{"compound": "BaCdC2O6", "space_group": "R-3m", "system": "on the lattice of BaMgC2O6", "method": "PBEsol", "lowest optical-branch frequency at the BZ center (negative for an imaginary mode) [cm^-1]": -101.2, "one-third of the trace of the high-frequency dielectric tensor": 3.245, "n_∞ (orientational average)": 1.801, "birefringence n_∥ − n_⊥ relative to the optic axis": -0.239}
{"compound": "ordered ZnSn0.5Ge0.5N2", "space_group": "Pc, monoclinic", "method": "PET-OMat-S (machine-learned potential)", "lowest optical-branch frequency at the BZ center (negative for an imaginary mode) [cm^-1]": 106.2}
{"compound": "ordered AlSb0.75As0.25", "space_group": "Amm2, orthorhombic", "method": "PET-OMAD-S (machine-learned potential)", "lowest optical-branch frequency at the BZ center (negative for an imaginary mode) [cm^-1]": 49.65}
{"compound": "Zr2CrCN2", "space_group": "P-3m1", "method": "PET-OMat-S (machine-learned potential)", "lowest optical-branch frequency at the BZ center (negative for an imaginary mode) [cm^-1]": 149.6}